{"compound": "cubic Sc3BSn", "space_group": "Pm-3m, cubic", "system": "C incorporated on the B sublattice, 12.5% C", "method": "r²SCAN", "lattice constant a [Å]": 4.633, "average nearest-neighbor distance at the 6-coordinate dopant site [Å]": 2.287, "change in cell volume per atom [%]": -0.886}